r2SCAN+U with independent particles and r2SCAN+U's gap, where absorption reaches 1 per μm predicts that SnMnLiO4 (No. 74) (remark: by direct transitions alone, 0.16 eV above the indirect gap) has a photon energy at which absorption reaches 1 per μm of 1.61 eV.